Simulation summary

calcium carbonate (Pnma, #62), ε_biax = +0.8% in the (001) plane; PBE; calculated bandgap: 4.7 eV
TaNbRu5Pt (Pmm2, #25); PBE; density: 13.59 g cm⁻³; average nearest-neighbour interatomic distance: 2.743 angstrom; lattice parameter a: 3.903 angstrom; cell length b: 3.912 angstrom; cell parameter along the c axis: 7.797 angstrom; average of the 12 shortest interatomic distances from the Pt site: 2.772 angstrom
rock-salt nickel(II) oxide, +2% equibiaxial strain in (001), other strain components zero; PBEsol (remark: not the ground state); magnetic moment: 0.7 μB/atom
Cd5S4Se (R3m); PBE+D3; electron effective mass m*: 0.11 m_0